Simulation summary

When an O atom (bonded to 2 Ga and 2 Zn; 3.72 Å from the defect) at interstitial H (charge +1; as a hydroxyl; nearest metals Ga at 2.4 Å, Ga at 2.4 Å, Ga at 2.4 Å, Ga at 2.5 Å and Ga at 2.9 Å) in amorphous gallium zinc oxide with an atomic Ga:Zn ratio of 5:1 is calculated with r2SCAN meta-GGA (remark: not checked against measurements; a learned potential made the glass; without the cell's charged background, about 0.2 eV higher per unit of positive charge; with the core hole its sign may differ), the initial-state O 1s core-level binding energy shift relative to the O average in the defect-free film is 0.24 eV and the ΔE_B(O 1s, initial state) with respect to the same site in the defect-free cell is 0.11 eV.
We ran r2SCAN meta-GGA on an O atom (bonded to 1 In and 2 Ga; 3.91 Å from the defect) at interstitial H (charge +1; as a hydroxyl; nearest metals Ga at 2.5 Å, Ga at 2.6 Å, In at 2.7 Å, Ga at 3.2 Å and Ga at 3.4 Å) in amorphous indium gallium oxide with an atomic In:Ga ratio of 1:5 (remark: not checked against measurements; a learned potential made the glass; includes a lasting rearrangement of the glass; without the cell's charged background, about 0.2 eV higher per unit of positive charge; with the core hole its sign may differ) and found that its initial-state O 1s core-level binding energy shift relative to the O average in the defect-free film is -0.39 eV and its ΔE_B(O 1s, initial state) with respect to the same site in the defect-free cell is -0.02 eV.
When an O atom (bonded to 1 Ga and 2 Zn; 3.45 Å from the defect) at an O vacancy (charge +2; the missing O was bonded to 2 Ga and 1 Zn; nearest metals Zn at 2.0 Å, Ga at 2.2 Å, Ga at 2.9 Å, Zn at 3.3 Å and Ga at 3.5 Å) in amorphous Ga-Zn oxide (Ga:Zn = 1:1) is calculated with r2SCAN meta-GGA (remark: not checked against measurements; a learned potential made the glass; without the cell's charged background, about 0.2 eV higher per unit of positive charge; with the core hole its sign may differ), the initial-state O 1s core-level binding energy shift relative to the O average in the defect-free film is -0.62 eV and the ΔE_B(O 1s, initial state) with respect to the same site in the defect-free cell is -0.22 eV.
We ran r2SCAN meta-GGA on an O atom (bonded to 1 In and 3 Ga; to 1 In and 2 Ga without the defect; 3.53 Å from the defect) at an O vacancy holding two H (charge +2; as one H on metal and a hydroxyl; the missing O was bonded to 1 In and 2 Ga; nearest metals Ga at 1.9 Å, In at 1.9 Å, Ga at 3.1 Å, Ga at 3.2 Å and Ga at 3.6 Å) in amorphous In-Ga-Zn oxide (In:Ga:Zn = 2:3:1) (remark: not checked against measurements; a learned potential made the glass; includes a lasting rearrangement of the glass; without the cell's charged background, about 0.2 eV higher per unit of positive charge; with the core hole its sign may differ) and found that its initial-state O 1s core-level binding energy shift relative to the O average in the defect-free film is 0.24 eV and its ΔE_B(O 1s, initial state) with respect to the same site in the defect-free cell is 0.28 eV.